{"compound": "Ca₂LaAg₂Ge₂", "space_group": "R3̄m", "method": "r2SCAN", "volume [Å³ per atom]": 24}
{"compound": "TaSnSSe₃", "space_group": "P3m1", "system": "iodine replacing sulfur, on 1 of 4 sublattice sites", "method": "PET-OMAD-S (machine-learned potential)", "remark": "doubtful: it includes the strain energy of another functional's geometry", "substitution energy [eV]": 0.0}